Calculated properties

## CoNiSnSi (P4mm)
LDA results
V/N: 13.3 A^3/atom

## InGaAlAs3 (Imm2)
MACE-MPA-0 (machine-learned potential) results
V/N: 25.5 A^3/atom